{"formula": "4H-SiC", "case": "Ti at an interstitial site, 4H, q = +4", "xc": "DFT-r2SCAN", "remark": "such values missed their lab check; the frozen core may make Si's shifts 10 to 20% too large", "initial-state chemical shift of the Si 2p binding energy with respect to the defect-free host, averaged over 3 atoms located 2.3 Å from the center of the defect [eV]": 2.40, "initial-state chemical shift of the Si 2p binding energy with respect to the defect-free host, averaged over 3 atoms located 2.5 Å from the center of the defect [eV]": 2.15}